First-principles data

Sn2AuSb2 (Aea2), (001) in-plane biaxial strain of -1%
functional: PBEsol
⟨σ_∥⟩ (tension positive): -0.680 GPa

In3AsSb2 (Imm2), +1.5% uniaxial strain along [100]
functional: PBE
unit cell dimension a: 4.667 Å
b: 13.77 Å
cell length c: 6.408 Å
crystal density: 5.347 g/cm3
avg. NN distance r_NN: 2.755 Å
d_min(In–first shell): 2.685 Å

ordered ZrSi0.5Ge0.5 (Pmmm)
functional: MACE-MPA-0 (machine-learned potential)
compression modulus: 125 GPa

MgCd3Zn2S6 (P3m1)
functional: PBEsol
remark: without LO-TO splitting
top zone-centre optical mode: 385 cm⁻¹